DFT results

formula, space group, method, surface energy [J m-2]
GaTa₃Si₅(131) surface, "C2, monoclinic", r2SCAN, 2.15